Simulation summary

Task: estimate the r2SCAN result for the Lu_Nb defect (next to 5 Au and 9 Nb) in tetragonal Au₂Nb₃ (I4/mmm) (site fraction 1/15).
Answer: substitution energy -0.3 eV

Task: estimate the SevenNet-0 (machine-learned potential) result for tetragonal ordered Ba₂.₅Sr₀.₅LaIn₄ (I4/mmm).
Answer: atomic volume 36 Å3/atom

Q: What does r2SCAN give for the V_Sc[0] defect (site 1 of 7) in orthorhombic ordered Sc₇Hf₀.₅Ti₀.₅ (Amm2) (periodic cell with 32 atoms)?
A: The average outward displacement of the defect's nearest neighbors is 0.008 Å and the greatest distance moved by any host atom is 0.110 Å.

Task: estimate the r2SCAN result for GaAl2N3 (P31m).
Answer: unit cell dimension a 5.424 Å and lattice constant c 5.058 Å

Task: estimate the HSE12s result for the (100) surface of Sr2HfTe4 (Pbam) (8.2 Å film).
Answer: E_vac − E_VBM 5.0 eV

Task: estimate the PBEsol result for the (100) tetragonal Zn₂Ni₅As surface (I4/mmm) (film thickness 3.6 Å).
Answer: specific surface energy 1.9 J/m2

Q: What does r2SCAN give for the (110) tetragonal Cu₄Pt₅ surface (I4/mmm) (film thickness 11.4 Å)?
A: The work function φ is 5.4 eV.

Q: What does HSE06 give for the Al_Ga defect in orthorhombic lanthanum gallium oxide (Pnma) (Al doping level: 25%)?
A: The unit cell dimension a is 5.455 Å, the lattice constant b is 7.724 Å, the lattice constant c is 5.479 Å, the mean dopant-site bond length (CN = 6) is 1.918 Å and the lattice volume change on a per-atom basis is -2.144 %.

Q: What does HSEsol give for the Ni_Sn defect in hexagonal SnCu₃ (P6₃/mmc) (site fraction 1/6)?
A: The near-Fermi-level density of states (DOS, window half-width ≈ 0.4 eV) is 0.240 states/eV per atom.

Q: What does SOGGA give for the Li_Ga defect in tetragonal GaZn₃Ca (I4mm) (site fraction 1/5) (remark: doubtful: it includes the strain energy of another functional's geometry)?
A: The substitution energy is 1.0 eV.

Q: What does MACE-MPA-0 (machine-learned potential) give for tetragonal BiGaSn₅In (P4/mmm) (remark: doubtful: it relaxed to a cell whose proportions differ from the given one's by over 8%)?
A: The ΔH_mix relative to In₆GaBi (P4/mmm) and Sn₆GaBi (P4/mmm) is -0.422 meV/atom.

Task: estimate the EAM (force field) result for rhombohedral Cu₅NiPt₂ (R3m).
Answer: elastic modulus C44 40.24 GPa, ν_VRH 0.364, polycrystalline longitudinal sound velocity 3.989 km/s, transverse elastic wave velocity in the polycrystal 1.846 km/s and θ_D from the mean sound velocity 268.6 K

Q: What does PBEsol give for tetragonal AlCuNi₂ (I4̄m2)?
A: The calculated band gap is 0.0 eV.

Task: estimate the r2SCAN+SOC result for the (101̄0) trigonal Al₃Ru₆NbTi₂ surface (P3̄m1) (film thickness 11.1 Å).
Answer: calculated band gap 0.0 eV

Task: estimate the PBEsol result for Mn substituting for Mo (next to 6 Al and 8 Mo) in Mo4Al3 (I4/mmm) (1 in 20).
Answer: substitution energy 0.2 eV

Q: What does SCAN+rVV10 give for a film, in (0001) orientation, of Zn₂Pt₃ (~11 Å slab cut parallel to {111} of the cubic parent structure, with Ir occupying the outermost Pt sites)?
A: The work function φ is 5.7 eV.